Crystal, Space group, System, Functional, Remark, Result
FeZn₆, "Fm3̄m, #225", +1% isotropic strain within the (111) plane, EV93, doubtful, maximum atom-resolved spin moment 1.616 μ_B
PbSeS, P4/mbm, -, HSE06, -, volume 25.4 Å³/atom
BeMnTe2, I-42d, -, PBEsol+SOC, not the ground state, magnetization M 1.25 Bohr magnetons per atom
C₄H₈N₁₀O₈, "P1̄, #2", at a pressure of 4.5 GPa, TASK, doubtful, CBM effective mass 4.27 mₑ